Relaxed structures from a DFT study of the etch step SOCl2(g) → Cl (on 3 Y) + SOCl (on 1 O and 1 Y) (SOCl2 breaking its S-Cl bond) on bare bixbyite Y2O3(111)

They can include metastable forms, forms that only their symmetry keeps from distorting, and reference structures, such as a clean host or a free molecule. Many lattices were held, and may come from another functional. Learned potentials proposed many of the starting structures, and made any amorphous part.

A slab (2 Cl, 73 O, 1 S and 48 Y atoms), relaxed in r2SCAN+rVV10 with the first 40 atoms held:
124
Lattice="14.9658 0 0 -7.4829 12.9608 0 0 0 27.5" pbc="T T F"
O -0.028 6.558 6
O -1.793 9.699 6
O 1.81 9.658 6
O 3.585 6.307 6.317
O -3.818 6.697 6.316
O 0.222 12.912 6.317
O 9.199 3.11 6.449
O 7.665 6.412 6.45
O 10.955 0.029 6.457
O 5.573 3.434 6.451
O 2.027 3.454 6.459
O 9.457 9.473 6.458
Y -0.003 8.639 6.75
Y 7.278 2.026 6.811
Y 9.565 5.29 6.811
Y 5.596 5.64 6.811
Y -1.866 5.791 6.893
Y 3.394 8.45 6.894
Y -1.538 11.675 6.894
Y 11.103 2.109 7.04
Y 3.754 2.286 7.041
Y 1.62 5.534 7.039
Y 7.582 8.562 7.041
Y -3.504 8.785 7.039
Y 1.873 11.597 7.039
Y 0.318 2.337 7.259
Y -5.621 11.512 7.259
Y 5.294 12.068 7.259
O 1.976 0.774 7.368
O 13.301 1.325 7.368
O 7.161 10.857 7.368
O 5.379 0.816 7.641
O 11.563 4.25 7.64
O 5.496 7.889 7.642
O -0.355 4.382 7.806
O 3.86 10.463 7.805
O -3.515 11.071 7.805
O -1.696 7.598 8.076
O 1.743 7.694 8.076
O -0.058 10.624 8.076
O 7.541 2.29 8.97
O 5.665 5.274 8.973
O 9.207 5.403 8.973
O 11.008 1.893 9.222
O 3.622 2.487 9.215
O 7.82 8.573 9.214
O 1.998 5.141 9.373
O -4.062 8.648 9.352
O -5.811 11.653 9.443
O 2.042 12.138 9.358
O 5.524 12.152 9.442
O 0.274 2.098 9.458
Y 2.143 0.884 9.815
Y 5.595 1.327 9.831
Y 11.012 4.153 9.814
Y 5.848 7.435 9.795
Y 7.178 10.67 9.811
Y 13.12 1.382 9.905
Y -0.003 4.328 10.028
Y 7.472 4.32 10.002
Y -3.742 10.793 10.009
Y 3.732 10.824 10.032
Y 9.09 1.184 10.205
Y 3.939 4.48 10.225
Y 1.831 7.272 10.224
Y 9.384 7.291 10.226
Y -2.146 7.754 10.198
Y 0.298 10.927 10.216
O -0.286 6.542 10.609
O 2.028 9.477 10.649
O -1.715 9.934 10.557
O 12.955 3.48 10.715
O 5.456 9.441 10.656
O -3.449 12.947 10.678
O 7.16 0.065 10.85
O 11.332 6.14 10.827
O 3.963 6.742 10.831
O 9.258 3.388 11.032
O 5.748 3.243 11.051
O 7.402 6.356 11.053
O 1.684 1.058 11.956
O 7.484 11.006 11.977
O 13.157 0.843 12.085
O 0.352 4.273 12.243
O -3.984 10.533 12.217
O 9.49 0.8 12.332
O 3.775 11.171 12.271
O 3.389 4.389 12.394
O 9.583 7.833 12.394
O 0.247 10.673 12.507
O 1.654 7.367 12.717
O -1.998 7.856 12.659
Y -0.316 6.327 12.795
Y -1.867 10.073 12.753
Y 2.194 9.641 12.89
Y 5.615 9.873 12.861
Y -1.645 3.116 13.016
Y 11.209 6.353 13.003
Y 3.825 6.522 13.004
Y -3.931 12.82 12.986
Y 9.024 9.936 13.125
Y -0.006 12.95 13.106
Y 0.1 0.073 13.192
Y 1.875 2.882 13.153
Y 9.306 3.046 13.198
Y 5.409 3.334 13.223
Y 7.674 6.606 13.223
Y 11.348 0.259 13.286
O 7.284 2.193 13.566
O 11.319 2.428 13.642
O -2.024 5.196 13.596
O 9.366 5.229 13.589
O 5.755 5.525 13.577
O 4.041 8.599 13.553
O -1.953 12.112 13.57
O 3.807 1.945 13.715
O 7.26 8.692 13.703
O 0.034 2.081 14.022
O -5.68 11.92 13.991
O 5.838 11.706 14.408
Cl 1.911 11.732 14.894
O 12.077 0.311 15.698
S 5.393 12.05 15.848
Cl 7.249 12.71 16.654

A slab (2 Cl, 73 O, 1 S and 48 Y atoms), relaxed in r2SCAN+rVV10 with the first 40 atoms held:
124
Lattice="14.9658 0 0 -7.4829 12.9608 0 0 0 27.5" pbc="T T F"
O -0.028 6.558 6
O -1.793 9.699 6
O 1.81 9.658 6
O 3.585 6.307 6.317
O -3.818 6.697 6.316
O 0.222 12.912 6.317
O 9.199 3.11 6.449
O 7.665 6.412 6.45
O 10.955 0.029 6.457
O 5.573 3.434 6.451
O 2.027 3.454 6.459
O 9.457 9.473 6.458
Y -0.003 8.639 6.75
Y 7.278 2.026 6.811
Y 9.565 5.29 6.811
Y 5.596 5.64 6.811
Y -1.866 5.791 6.893
Y 3.394 8.45 6.894
Y -1.538 11.675 6.894
Y 11.103 2.109 7.04
Y 3.754 2.286 7.041
Y 1.62 5.534 7.039
Y 7.582 8.562 7.041
Y -3.504 8.785 7.039
Y 1.873 11.597 7.039
Y 0.318 2.337 7.259
Y -5.621 11.512 7.259
Y 5.294 12.068 7.259
O 1.976 0.774 7.368
O 13.301 1.325 7.368
O 7.161 10.857 7.368
O 5.379 0.816 7.641
O 11.563 4.25 7.64
O 5.496 7.889 7.642
O -0.355 4.382 7.806
O 3.86 10.463 7.805
O -3.515 11.071 7.805
O -1.696 7.598 8.076
O 1.743 7.694 8.076
O -0.058 10.624 8.076
O 7.554 2.284 8.982
O 5.682 5.273 8.984
O 9.202 5.406 8.985
O 10.996 1.899 9.217
O 3.629 2.488 9.22
O 7.815 8.563 9.22
O 0.291 2.11 9.441
O 2.009 5.126 9.364
O -4.053 8.649 9.361
O -5.802 11.649 9.442
O 2.033 12.139 9.357
O 5.508 12.159 9.441
Y 2.136 0.878 9.84
Y 5.578 1.346 9.818
Y 13.136 1.412 9.838
Y 11.014 4.16 9.814
Y 5.833 7.455 9.82
Y 7.173 10.667 9.836
Y 0.004 4.318 10.022
Y 7.477 4.311 10.027
Y -3.742 10.797 10.017
Y 3.74 10.805 10.018
Y 9.111 1.182 10.233
Y 3.955 4.479 10.246
Y 1.824 7.231 10.197
Y 9.382 7.297 10.224
Y -2.139 7.758 10.204
Y 0.304 10.932 10.201
O -0.296 6.526 10.605
O 1.974 9.448 10.597
O -1.684 9.943 10.599
O -2.009 3.514 10.682
O 5.445 9.468 10.675
O -3.437 12.939 10.674
O 7.142 0.064 10.822
O 11.333 6.153 10.827
O 3.949 6.734 10.83
O 5.763 3.246 11.083
O 9.286 3.367 11.065
O 7.379 6.345 11.097
O 13.223 0.947 11.964
O 1.69 1.045 11.965
O 7.542 10.97 11.962
O 0.372 4.259 12.238
O -3.974 10.515 12.231
O 3.622 11.15 12.229
O 9.471 0.745 12.402
O 3.44 4.38 12.425
O 9.578 7.818 12.404
O 1.641 7.336 12.669
O -1.984 7.858 12.677
O 0.313 10.742 12.665
Y -0.325 6.299 12.79
Y 2.187 9.557 12.778
Y -1.864 10.081 12.784
Y 7.383 0.068 12.998
Y -1.618 3.099 13.001
Y 11.22 6.346 13.003
Y 3.731 6.542 13.043
Y 5.61 10.007 12.995
Y -3.983 12.799 12.988
Y 11.572 0.192 13.153
Y 1.869 2.848 13.169
Y 9.368 2.994 13.233
Y 7.743 6.65 13.226
Y 9.022 9.932 13.156
Y 0.002 0.002 13.291
Y 5.384 3.302 13.285
O 4.013 8.619 13.538
O 7.3 2.212 13.563
O -2.028 5.178 13.578
O 9.393 5.208 13.596
O -1.978 12.118 13.578
O 3.822 1.905 13.697
O 11.382 2.337 13.721
O 7.264 8.692 13.743
O 5.769 5.57 13.812
O 0.027 2.079 14.042
O -5.692 11.899 14.04
O 5.673 11.941 14.037
O 3.818 6.003 15.398
S 5.239 5.893 15.77
Cl 5.592 3.802 16.157
Cl 4.961 6.315 17.937

A slab (2 Cl, 73 O, 1 S and 48 Y atoms), relaxed in r2SCAN+rVV10 with the first 40 atoms held:
124
Lattice="14.9658 0 0 -7.4829 12.9608 0 0 0 27.5" pbc="T T F"
O -0.028 6.558 6
O -1.793 9.699 6
O 1.81 9.658 6
O 3.585 6.307 6.317
O -3.818 6.697 6.316
O 0.222 12.912 6.317
O 9.199 3.11 6.449
O 7.665 6.412 6.45
O 10.955 0.029 6.457
O 5.573 3.434 6.451
O 2.027 3.454 6.459
O 9.457 9.473 6.458
Y -0.003 8.639 6.75
Y 7.278 2.026 6.811
Y 9.565 5.29 6.811
Y 5.596 5.64 6.811
Y -1.866 5.791 6.893
Y 3.394 8.45 6.894
Y -1.538 11.675 6.894
Y 11.103 2.109 7.04
Y 3.754 2.286 7.041
Y 1.62 5.534 7.039
Y 7.582 8.562 7.041
Y -3.504 8.785 7.039
Y 1.873 11.597 7.039
Y 0.318 2.337 7.259
Y -5.621 11.512 7.259
Y 5.294 12.068 7.259
O 1.976 0.774 7.368
O 13.301 1.325 7.368
O 7.161 10.857 7.368
O 5.379 0.816 7.641
O 11.563 4.25 7.64
O 5.496 7.889 7.642
O -0.355 4.382 7.806
O 3.86 10.463 7.805
O -3.515 11.071 7.805
O -1.696 7.598 8.076
O 1.743 7.694 8.076
O -0.058 10.624 8.076
O 7.558 2.277 8.978
O 5.689 5.274 8.975
O 9.21 5.401 8.977
O 10.997 1.895 9.216
O 3.624 2.481 9.218
O 7.819 8.578 9.217
O 0.288 2.108 9.442
O 2.005 5.123 9.359
O -4.045 8.655 9.361
O -5.803 11.65 9.445
O 2.034 12.136 9.36
O 5.506 12.159 9.445
Y 2.132 0.877 9.844
Y 5.577 1.337 9.812
Y 13.137 1.408 9.834
Y 11.008 4.162 9.807
Y 5.84 7.452 9.823
Y 7.172 10.668 9.838
Y -0.003 4.328 10.018
Y 7.482 4.319 10.015
Y -3.741 10.795 10.022
Y 3.737 10.796 10.02
Y 9.109 1.179 10.228
Y 3.956 4.487 10.217
Y 1.835 7.222 10.218
Y 9.382 7.3 10.221
Y -2.13 7.753 10.206
Y 0.307 10.926 10.202
O -0.3 6.517 10.614
O 1.974 9.448 10.591
O -1.682 9.942 10.607
O -2.021 3.504 10.68
O 5.448 9.467 10.686
O -3.445 12.945 10.69
O 7.14 0.06 10.828
O 11.334 6.153 10.82
O 3.967 6.73 10.84
O 5.768 3.231 11.051
O 9.283 3.364 11.061
O 7.412 6.354 11.053
O 1.667 1.038 11.981
O 13.245 0.952 11.978
O 7.536 10.985 11.974
O 0.335 4.228 12.229
O -3.973 10.522 12.239
O 3.621 11.134 12.236
O 9.469 0.743 12.401
O 3.409 4.357 12.362
O 9.577 7.825 12.392
O 1.657 7.32 12.612
O -1.978 7.856 12.696
O 0.317 10.738 12.681
Y -0.314 6.292 12.819
Y 2.179 9.515 12.778
Y -1.861 10.076 12.79
Y 7.382 0.068 13.002
Y -1.655 3.117 12.961
Y 11.199 6.358 12.993
Y 5.595 9.987 13.002
Y -3.98 12.804 13.003
Y 11.57 0.182 13.143
Y 1.914 2.879 13.117
Y 3.816 6.498 13.075
Y 9.017 9.911 13.149
Y 9.364 2.998 13.228
Y 5.411 3.346 13.219
Y 7.675 6.606 13.222
Y 7.489 12.928 13.286
O 7.303 2.219 13.598
O -2.06 5.165 13.555
O 9.383 5.203 13.593
O 5.769 5.516 13.571
O 4 8.601 13.584
O -1.978 12.119 13.592
O 3.826 1.932 13.708
O 11.379 2.327 13.719
O 7.254 8.684 13.725
O 5.672 11.938 14.044
O 0.006 2.09 14.132
O -5.698 11.889 14.051
O 2.823 5.778 15.277
Cl 0.691 3.814 15.481
Cl 0.226 7.032 15.796
S 1.748 5.604 16.258

A slab (2 Cl, 73 O, 1 S and 48 Y atoms), relaxed in r2SCAN+rVV10 with the first 40 atoms held:
124
Lattice="14.9658 0 0 -7.4829 12.9608 0 0 0 27.5" pbc="T T F"
O -0.028 6.558 6
O -1.793 9.699 6
O 1.81 9.658 6
O 3.585 6.307 6.317
O -3.818 6.697 6.316
O 0.222 12.912 6.317
O 9.199 3.11 6.449
O 7.665 6.412 6.45
O 10.955 0.029 6.457
O 5.573 3.434 6.451
O 2.027 3.454 6.459
O 9.457 9.473 6.458
Y -0.003 8.639 6.75
Y 7.278 2.026 6.811
Y 9.565 5.29 6.811
Y 5.596 5.64 6.811
Y -1.866 5.791 6.893
Y 3.394 8.45 6.894
Y -1.538 11.675 6.894
Y 11.103 2.109 7.04
Y 3.754 2.286 7.041
Y 1.62 5.534 7.039
Y 7.582 8.562 7.041
Y -3.504 8.785 7.039
Y 1.873 11.597 7.039
Y 0.318 2.337 7.259
Y -5.621 11.512 7.259
Y 5.294 12.068 7.259
O 1.976 0.774 7.368
O 13.301 1.325 7.368
O 7.161 10.857 7.368
O 5.379 0.816 7.641
O 11.563 4.25 7.64
O 5.496 7.889 7.642
O -0.355 4.382 7.806
O 3.86 10.463 7.805
O -3.515 11.071 7.805
O -1.696 7.598 8.076
O 1.743 7.694 8.076
O -0.058 10.624 8.076
O 7.558 2.285 8.978
O 5.683 5.272 8.981
O 9.212 5.401 8.982
O 11 1.9 9.217
O 3.625 2.486 9.215
O 7.818 8.575 9.218
O 0.291 2.111 9.445
O 2.014 5.132 9.364
O -4.049 8.651 9.359
O -5.811 11.65 9.444
O 2.039 12.142 9.363
O 5.501 12.151 9.446
Y 2.135 0.878 9.84
Y 5.58 1.338 9.812
Y 13.134 1.41 9.844
Y 11.018 4.162 9.813
Y 5.854 7.448 9.817
Y 7.17 10.667 9.825
Y 0.006 4.327 10.031
Y 7.488 4.315 10.023
Y -3.746 10.793 10.02
Y 3.721 10.793 10.024
Y 9.113 1.184 10.232
Y 3.955 4.474 10.213
Y 1.838 7.244 10.213
Y 9.39 7.297 10.232
Y -2.13 7.757 10.208
Y 0.289 10.941 10.197
O -0.283 6.532 10.621
O 1.955 9.461 10.588
O -1.7 9.946 10.595
O -2.005 3.51 10.686
O 5.439 9.458 10.699
O -3.441 12.94 10.677
O 7.144 0.085 10.827
O 11.337 6.154 10.828
O 3.978 6.74 10.844
O 5.755 3.234 11.06
O 9.289 3.361 11.065
O 7.418 6.355 11.055
O 13.205 0.932 11.969
O 1.69 1.043 11.968
O 7.529 10.967 11.966
O 0.372 4.267 12.25
O -3.982 10.518 12.236
O 3.632 11.068 12.28
O 9.483 0.726 12.399
O 3.395 4.367 12.395
O 9.582 7.823 12.412
O 1.708 7.353 12.628
O 0.288 10.759 12.579
O -1.968 7.861 12.67
Y -0.294 6.318 12.815
Y 2.09 9.578 12.813
Y -1.872 10.082 12.786
Y 7.388 0.07 13.007
Y -1.622 3.107 13.003
Y 3.811 6.396 13.021
Y 11.221 6.355 13.006
Y 5.653 10.054 12.964
Y -3.978 12.81 12.996
Y 11.562 0.182 13.177
Y 1.86 2.841 13.176
Y 9.379 2.996 13.236
Y 5.419 3.323 13.234
Y 7.691 6.598 13.222
Y 9.022 9.916 13.16
Y 0.011 0.01 13.291
O 5.771 5.516 13.541
O 7.311 2.221 13.582
O -2.016 5.188 13.567
O 9.399 5.198 13.581
O -1.973 12.124 13.569
O 3.824 1.931 13.709
O 11.387 2.322 13.73
O 7.216 8.679 13.699
O 4.004 8.641 13.918
O 0.018 2.075 14.041
O -5.694 11.894 14.033
O 5.692 11.928 14.031
O 3.313 6.842 15.33
Cl 1.658 9.528 15.52
S 3.704 8.242 15.587
Cl 3.366 7.996 17.873
